DFT-r2SCAN run on Mg4Ni (space group Ibam, orthorhombic) finished: Vzz at the Ni nucleus = -4.71 ×10²¹ V/m², quadrupole asymmetry parameter for nickel = 0.25, size of the Ni NMR quadrupolar coupling CQ = 18.5 MHz, highest zero-field quadrupole resonance frequency of the Ni nuclei = 9.32 MHz
DFT-r2SCAN run on Ti2MnPt (space group Fm-3m) finished: density of states at the Fermi energy = 0.99 per eV per atom